Computed values

When AuGaO2 [R-3m] is calculated with DFT-r2SCAN, the static dielectric constant is 12.0.
We ran r²SCAN and HSE06 on RuZnSbO₆ [P4₂nm] and found that its static dielectric constant is 20.4.
When CrScLa₂S₆ [P2₁/c] is calculated with r²SCAN and PBEsol+U, the static dielectric constant is 22.0.
When K2Ni(CO3)2·4H2O [P21/c] is calculated with r²SCAN+U+rVV10 and HSE06, the static dielectric constant is 5.5.
When Ni₃Ca₂O₈ [C2/m] is calculated with r²SCAN+U, the static dielectric constant is 11.4.
We ran DFT-r2SCAN on AlF3 [Cmcm] and found that its static dielectric constant is 4.2. When AlF3 (R-3c) is measured, the static permittivity is 6.
We ran r²SCAN and r²SCAN+rVV10 on AlInSeS₂ [Cmc2₁] and found that its static dielectric constant is 10.4.
When Bi2NiGaO6 [R3] is calculated with r²SCAN+U and HSE06, the static dielectric constant is 30.2.
We ran r²SCAN+U+rVV10 and HSE06 on CsVBr3 [P63/mmc] and found that its static dielectric constant is 6.0.
We ran DFT-r2SCAN on PtSi3As2 [P1] and found that its static dielectric constant is 20.7.
When barium titanate [P2₁/m] is calculated with DFT-r2SCAN, the static dielectric constant is 13.4. In experiments on BaTiO3 (P4mm), the static permittivity is 1700 (ceramic, 298 K).
When indium monotelluride [P-6m2] is calculated with r²SCAN and r²SCAN+rVV10, the static dielectric constant is 10.7.